- RbCa₃ZnPAs₂ (Pmm2): PBEsol (remark: without LO-TO splitting) top zone-centre optical mode 279 cm⁻¹
- Mn₃Rh (Pm-3m), (001)-plane biaxial strain: +2.25%: LDA (VWN) density of states N(E) averaged over approximately EF ± 0.2 eV 1.588 states/eV per atom, average Fermi velocity 2.936 10⁵ m/s, maximum site-projected spin moment 0.000 μB; vs lab value: unstrained Mn3Rh (cubic, Pm-3m): ordered moment = 3.5 μB (for Mn, 4.2 K)